With optB88-vdW//rev-vdW-DF2, we obtain for decomposition of adsorbed CCHCHCHC to adsorbed CHCHCHC and adsorbed atomic carbon on the Ru(0001) surface (remark: the same calculation in rev-vdW-DF2 missed its lab check) an E_TS − E_IS, with the adsorbed reactant as initial state of 1.66 eV.
Calculations on SiH2I(ads) → SiH2(ads) + I(ads) on the Mo(110) surface with optB88-vdW//rev-vdW-DF2 (remark: the same calculation in rev-vdW-DF2 missed its lab check; the saddle is mainly another motion than the bond's breaking) yield an E_TS − E_IS, with the adsorbed reactant as initial state of 0.33 eV.